Simulation summary

[r2SCAN molecular dynamics] (100) surface of silicon, initially bare with p(2×2) buckled dimers, after addition of 13.5 fluorine atoms per square nanometer, one impact of a neutral 25 eV He atom, incidence ⊥ surface, F 0.72 Å off the incident axis at height 1.0 Å, Si 1.81 Å off it at depth 0.2 Å, slab T = 0 K, depth from the top host atom (+ below, − above) (remark: one trajectory, not a mean): total kinetic energy of the slab atoms after 0.4 fs = 0.00 eV, total kinetic energy of the slab atoms after 2.2 fs = 0.00 eV, total kinetic energy of the slab atoms after 4.1 fs = 0.00 eV, total kinetic energy of the slab atoms after 6 fs = 0.17 eV, total kinetic energy of the slab atoms after 8.6 fs = 2.42 eV, total kinetic energy of the slab atoms after 10.8 fs = 2.72 eV